Simulation summary

Calculations on a slab model of the tetragonal HfO2 (101) surface (P42/nmc, free-standing, 6 cation layers) (indexed on a 3.6 × 3.6 × 5.2 Å cell, bare, doped with 1 Al for Hf and 1 F for O per 45 Å² cell, dopants in the second cation layer) with PBEsol on r²SCAN+rVV10 geometries (remark: not checked against measurements; the doped film is only metastable) yield a solution energy (taking up corundum and HF and giving off monoclinic HfO2 and H2O) of -0.070 eV per Al and a vacuum-level offset of the doped film minus that of the undoped film (dopant-side face relative to the opposite face) of -0.55 eV.